Calculated properties

| crystal | space group | system | theory | result | measured |
|---|---|---|---|---|---|
| Zr$_6$FeAl$_2$ | P$\bar{6}$2m, No. 189 | - | r²SCAN | ρ$_{calc}$ 5.98 g/cm^3; signed distance to the hull of all other phases (positive above) 39 meV/atom; atomisation energy per atom 5.38 eV per atom; density of states at the Fermi level 0.98 per eV per atom | - |
| Ca$_8$Mn$_{15}$CoSb$_{16}$ | Cm, No. 8 | - | r2SCAN+rVV10 | ρ$_{calc}$ 5.09 g/cm^3; signed distance to the hull of all other phases (positive above) 25 meV/atom; atomisation energy per atom 3.58 eV per atom | - |
| ordered CuIn$_{0.75}$Al$_{0.25}$Se$_2$ | P1, No. 1 | - | r2SCAN+rVV10 | ρ$_{calc}$ 5.56 g/cm^3; signed distance to the hull of all other phases (positive above) 3 meV/atom; atomisation energy per atom 3.70 eV per atom | - |
| MnFeGa | Pnma, No. 62 | - | r²SCAN | ρ$_{calc}$ 7.57 g/cm^3; signed distance to the hull of all other phases (positive above) 12 meV/atom; atomisation energy per atom 3.73 eV per atom; density of states at the Fermi level 0.40 per eV per atom | - |
| Cr7OsN16 | Pm | - | r²SCAN | ρ$_{calc}$ 6.62 g/cm^3; signed distance to the hull of all other phases (positive above) 310 meV/atom; atomisation energy per atom 4.75 eV per atom; density of states at the Fermi level 0.21 per eV per atom | - |
| Si$_2$Te | Cmcm, No. 63 | - | r2SCAN+D4 | ρ$_{calc}$ 3.91 g/cm^3; signed distance to the hull of all other phases (positive above) 56 meV/atom; density of states at the Fermi level 0.07 per eV per atom | - |
| Hf$_3$Cu$_2$Ge$_3$ | Cmcm, No. 63 | - | r2SCAN+rVV10 | ρ$_{calc}$ 11.29 g/cm^3; signed distance to the hull of all other phases (positive above) 26 meV/atom; atomisation energy per atom 5.65 eV per atom; density of states at the Fermi level 0.43 per eV per atom | - |
| Sb$_3$TeI$_4$Cl$_3$ | P3m1, No. 156 | - | vdW-DF3-opt2 | ρ$_{calc}$ 4.62 g/cm^3; signed distance to the hull of all other phases (positive above) 37 meV/atom | - |
| CsCl-type TiBe | - | - | r²SCAN | ρ$_{calc}$ 3.76 g/cm^3; signed distance to the hull of all other phases (positive above) 27 meV/atom; atomisation energy per atom 4.40 eV per atom; density of states at the Fermi level 0.24 per eV per atom | - |
| Ag$_5$Hg$_4$P$_8$Cl$_5$ | C2/m, No. 12 | - | r²SCAN | ρ$_{calc}$ 6.00 g/cm^3; signed distance to the hull of all other phases (positive above) -20 meV/atom; atomisation energy per atom 2.64 eV per atom | - |
| SrCoGa$_4$ | Pmma, No. 51 | - | r²SCAN | ρ$_{calc}$ 6.40 g/cm^3; signed distance to the hull of all other phases (positive above) 59 meV/atom; atomisation energy per atom 3.33 eV per atom; density of states at the Fermi level 0.33 per eV per atom | - |
| Sc$_2$Mn$_3$RhSi$_4$ | P$\bar{4}$m2, No. 115 | - | r²SCAN | ρ$_{calc}$ 5.21 g/cm^3; signed distance to the hull of all other phases (positive above) 24 meV/atom; atomisation energy per atom 4.87 eV per atom; density of states at the Fermi level 0.35 per eV per atom | - |
| ScTiAs | P4/nmm | - | PBEsol | ρ$_{calc}$ 5.36 g/cm^3; signed distance to the hull of all other phases (positive above) -72 meV/atom; density of states at the Fermi level 1.02 per eV per atom | - |
| cubic perovskite SrZrO$_3$ | - | - | r²SCAN | ρ$_{calc}$ 5.28 g/cm^3; signed distance to the hull of all other phases (positive above) 51 meV/atom; atomisation energy per atom 6.74 eV per atom | density = 5.48 g/cm³ (cubic perovskite, pycnometry) |
| Sr3IrZn3 | Cmcm | - | r2SCAN+rVV10 | ρ$_{calc}$ 6.16 g/cm^3; signed distance to the hull of all other phases (positive above) 48 meV/atom; atomisation energy per atom 2.87 eV per atom; density of states at the Fermi level 0.46 per eV per atom | - |
| Cu$_8$N | Fm$\bar{3}$m, No. 225 | - | r²SCAN | ρ$_{calc}$ 8.62 g/cm^3; atomisation energy per atom 3.79 eV per atom; density of states at the Fermi level 0.369 per eV per atom | - |
| Mn$_2$Pd$_6$Cu | P4$_2$/mnm, No. 136 | - | r²SCAN | ρ$_{calc}$ 10.33 g/cm^3; signed distance to the hull of all other phases (positive above) 3 meV/atom; atomisation energy per atom 4.22 eV per atom; density of states at the Fermi level 0.32 per eV per atom | - |
| fresnoite-type Rb$_2$V$_3$O$_8$ | - | - | r2SCAN+rVV10 | ρ$_{calc}$ 3.49 g/cm^3; signed distance to the hull of all other phases (positive above) -15 meV/atom; atomisation energy per atom 5.63 eV per atom | - |
| Cu$_2$ZnSiTe$_3$S | P1, No. 1 | - | r²SCAN | ρ$_{calc}$ 5.46 g/cm^3; signed distance to the hull of all other phases (positive above) 45 meV/atom; atomisation energy per atom 3.27 eV per atom | - |
| RbBS$_2$ | R$\bar{3}$c, No. 167 | - | r²SCAN | ρ$_{calc}$ 2.42 g/cm^3; signed distance to the hull of all other phases (positive above) -44 meV/atom; atomisation energy per atom 4.22 eV per atom | - |
| CeNiGe | P6$_3$/mmc, No. 194 | - | r²SCAN | ρ$_{calc}$ 7.80 g/cm^3; signed distance to the hull of all other phases (positive above) -33 meV/atom; atomisation energy per atom 4.92 eV per atom | - |
| Zr2GeTe | P63/mmc | - | r2SCAN+rVV10 | ρ$_{calc}$ 6.79 g/cm^3; signed distance to the hull of all other phases (positive above) 217 meV/atom; atomisation energy per atom 5.42 eV per atom; density of states at the Fermi level 0.55 per eV per atom | - |
| Cu4AuZn | P21/m | - | r²SCAN | ρ$_{calc}$ 11.17 g/cm^3; signed distance to the hull of all other phases (positive above) 8 meV/atom; atomisation energy per atom 3.48 eV per atom; density of states at the Fermi level 0.27 per eV per atom | - |
| NdAlGe2O7 | P21/c | - | HSE06 | ρ$_{calc}$ 5.31 g/cm^3; signed distance to the hull of all other phases (positive above) -12 meV/atom | - |
| YHf$_2$N$_3$ | P$\bar{3}$m1, No. 164 | - | r2SCAN+rVV10 | ρ$_{calc}$ 10.94 g/cm^3; signed distance to the hull of all other phases (positive above) 16 meV/atom; atomisation energy per atom 7.38 eV per atom; density of states at the Fermi level 0.24 per eV per atom | - |
| Pb$_{27}$CoSn$_8$Te$_{36}$ | Pm, No. 6 | - | r2SCAN+rVV10 | ρ$_{calc}$ 7.69 g/cm^3; signed distance to the hull of all other phases (positive above) 22 meV/atom; atomisation energy per atom 3.28 eV per atom; density of states at the Fermi level 0.00 per eV per atom | - |
| rocksalt EuO | - | - | r2SCAN+rVV10 | ρ$_{calc}$ 8.82 g/cm^3; signed distance to the hull of all other phases (positive above) -126 meV/atom; atomisation energy per atom 5.74 eV per atom; density of states at the Fermi level 0.51 per eV per atom | density = 8.122 g/cm³ (B1 (NaCl)) |
| Ho$_2$MoC$_2$ | P4$_2$/mnm, No. 136 | - | r²SCAN | ρ$_{calc}$ 9.38 g/cm^3; signed distance to the hull of all other phases (positive above) 1 meV/atom; density of states at the Fermi level 0.37 per eV per atom | - |
| Zr$_{16}$In$_8$CN$_8$ | P3m1, No. 156 | spin polarization neglected | r²SCAN | ρ$_{calc}$ 7.24 g/cm^3; atomisation energy per atom 5.89 eV per atom; density of states at the Fermi level 0.373 per eV per atom | - |
| Ti$_6$Pd$_7$Al$_{16}$ | Fm$\bar{3}$m, No. 225 | - | r2SCAN+rVV10 | ρ$_{calc}$ 5.45 g/cm^3; signed distance to the hull of all other phases (positive above) 19 meV/atom; atomisation energy per atom 4.82 eV per atom; density of states at the Fermi level 0.28 per eV per atom | - |
| LuPt$_3$B | P4mm, No. 99 | spin polarization neglected | r²SCAN | ρ$_{calc}$ 16.53 g/cm^3; atomisation energy per atom 6.49 eV per atom; density of states at the Fermi level 0.163 per eV per atom | - |
| Cu$_2$SnTeSe$_2$ | Imm2, No. 44 | - | r²SCAN | ρ$_{calc}$ 5.88 g/cm^3; signed distance to the hull of all other phases (positive above) 26 meV/atom; density of states at the Fermi level 0.01 per eV per atom | - |